## orthorhombic Cu2GeSe3 (Imm2)
SevenNet-l3i5 (machine-learned potential) results
formation energy: -0.3 eV per atom
experimental value: formation enthalpy = -174.5 kJ/mol, or -0.3014 eV/atom (298 K, EMF)

## O2Si, (100) film, around 10 angstroms thick, outermost oxygen swapped out for sulfur
PBE results
ionization energy: 4.4 eV

## Cd2Zn2SeS3 (Fmm2)
Stillinger-Weber (force field) results
shear modulus (Hill average): 35.25 GPa
Young's modulus (Hill average): 90.38 GPa
highest zone-centre vibration of the computed cell: 436.3 cm⁻¹
energy of mixing from CdZnS2 and CdZnSe2 in the P-4m2 structure: 6.557 meV/atom
Poisson's ratio (Hill average): 0.282
longitudinal speed of sound in a polycrystal: 4.922 km/s

## willemite-II N4Si3, neutral silicon vacancy, 28-atom simulation cell
LDA results
net spin moment of the cell: 4 μB
largest spin moment on one atom: 0.428 μB

## InNb2S4ScSe4 (Cm)
PET-OMAD-S (machine-learned potential) results
remark: doubtful: it includes the strain energy of another functional's geometry
formation energy: -0.9 eV per atom

## NbNiSi (P42/mmc), (101) surface, 9.9 Å film
PBE results
work function: 3.4 eV

## Al5AsP4 (Imm2)
r2SCAN results
hole mass (harmonic mean over directions): 0.449 m_e

## CuNiTi (I4mm), (110) face, 11.1 Å thin film
PBEsol results
density of states within about 0.2 eV of the Fermi level: 0.655 states/eV per atom

## AsGe5P5Si, neutral arsenic-on-phosphorus antisite defect (site 3 of 5) in a sheet, 36-atom simulation cell
LDA results
remark: doubtful
ionization energy: 5.8 eV

## IrPt4 (I4/m), (001) surface, 7.9 Å film
LDA results
work function: 5.9 eV

## CNTa2 (P3m1), neutral tantalum vacancy (next to 3 C and 1 N), 36-atom simulation cell
r2SCAN results
mean outward shift of the defect site's first shell of neighbours: 0.198 Å
largest shift of a host atom: 0.642 Å

## WC-type NNb (P-6m2)
PBE results
formation energy: -1.2 eV per atom
experimental value: NNb (phase not stated): formation enthalpy = -56.2 kcal/mol (298 K)

## O3Sc2 (R-3c), (10-11) face, 8.8 Å thin film
rigid-ion Morse (force field) results
surface energy: 2.1 J/m²

## hexagonal Ni3Sn, (0001) face, 8.4 Å thin film
SevenNet-l3i5 (machine-learned potential) results
surface energy: 1.3 J/m²

## TiNiCuZn (P4mm)
PET-OMat-S (machine-learned potential) results
shear modulus (Hill average): 37.82 GPa
Young's modulus (Hill average): 103.2 GPa
elastic constant C11: 143.5 GPa
elastic constant C12: 129.6 GPa
elastic constant C13: 107.2 GPa
elastic constant C33: 162.9 GPa

## InN3Ti2 (P-3m1), carbon substitutional on nitrogen (next to 3 In and 3 Ti), 1 out of 12
PBEsol results
lattice constant a: 3.070 Å
lattice constant c: 7.698 Å
mean distance from the doped site to its 6 nearest neighbours: 2.209 Å
change in volume per atom: 0.592 %

## MoReS4 (C2/m)
r2SCAN+D3(BJ)-ATM results
remark: doubtful: it includes the strain energy of another functional's geometry
formation energy: -0.7 eV per atom

## hexagonal diamond Si (P63/mmc), (11-20) surface, 15.3 Å film, hydrogen-capped
PBE0@PBE results
electron affinity: 3.1 eV

## SiSn9 (Cm), neutral tin vacancy (site 5 of 9), 30-atom simulation cell
PBEsol results
density of states within about 0.4 eV of the Fermi level: 0.307 states/eV per atom

## C2CrMo3N2 (P-6m2), (11-20) face, 7.1 Å thin film
PBEsol results
remark: doubtful
mean distance to the nearest neighbour: 2.028 Å
distance between the film's outermost nuclei: 5.669 Å
shortest distance between two atoms: 1.863 Å

## AgCrP2Se6 (C2), sheet, 2 layers thick
r2SCAN results
largest spin moment on one atom: 3.081 μB

## beta-GaN, (110) face, 6.4 Å thin film
WC results
calculated band gap: 1.6 eV
experimental value: bulk GaN (zincblende, F-43m): band gap = 3.3 eV (0 K, direct)

## C14 Fe2Sc (P63/mmc), copper substitutional on iron (site 1 of 2), Cu doping level: 12.5%
PBEsol results
density of states within about 0.4 eV of the Fermi level: 1.006 states/eV per atom
spin polarisation near the Fermi level: -9.55 %
net spin moment of the cell: 8.525 μB
largest spin moment on one atom: 1.498 μB

## 3R-MoTe2, iron substitutional on molybdenum, Fe doping level: 8.33%
optB88-vdW results
net spin moment of the cell: 2 μB
largest spin moment on one atom: 1.533 μB